DFT results

Formula & Space group & Method & Result \\
\hline
Hf4N3S & P63/mmc & r2SCAN & avg. Bader charge (Hf) 1.89 e; avg. Bader charge (N) -2.02 e; avg. Bader charge (S) -1.51 e \\
rhombohedral Sr-Pd-Cu compound Sr$_{2}$Pd$_{3}$Cu & R-3m & r2SCAN & avg. Bader charge (Sr) 1.29 e; avg. Bader charge (Pd) -0.79 e; avg. Bader charge (Cu) -0.22 e \\